According to r2SCAN meta-GGA, orthorhombic CrFe2Ni6 in Fmmm has a site moments (Cr) of -2.69 μB and a site moments (Fe) of 2.94 μB. At the r2SCAN+U level, trigonal PbNiOsO6 in P312 shows a site moments (Ni) of 1.62 μB, a site moments (Os) of 0.03 μB and a site moments (O) of 0.04 μB.